First-principles data

crystal  symmetry  case  method  static k value  experiment
Lu2S3  R-3  -  DFT (PBEsol)  15.3  -
gamma-TeO2  P212121  -  DFT (PBEsol)  17.5  TeO2 (P41212): static permittivity 23.4 (single crystal, 298 K)
Cd2Mg4Te5Se  P1  -  DFT (r2SCAN)  8.2  -
MgCs2H4  I4/mmm  +1.2% biaxial strain parallel to (100)  DFT (r2SCAN)  9.5  -